DFT results

HSE06 hybrid DFT run on BaCd2O3 (Pmmn) finished: Heyd–Scuseria–Ernzerhof (HSE06) bulk modulus B = 97 GPa, modulus of rigidity from HSE06 = 35 GPa, elastic modulus E at the HSE06 level = 94 GPa